Calculated properties

Task: estimate the r2SCAN result for an O atom (bonded to 1 In, 1 Ga and 2 Zn; 3.11 Å from the defect) at interstitial H (charge -1; as a hydroxyl; nearest metals Zn at 2.3 Å, Zn at 2.4 Å, Ga at 3.0 Å, In at 3.0 Å and Zn at 3.0 Å) in low-density amorphous InGaZnO4 (5.53 g/cm³) (remark: such values missed their lab check; a learned potential made the glass; metals trap two of the electrons, and in HSE06 such forms are almost never as stable as charge +1; includes a lasting rearrangement of the glass).
Answer: quadrupole coupling C_Q of ¹⁷O 2.31 MHz and field-gradient asymmetry η 0.53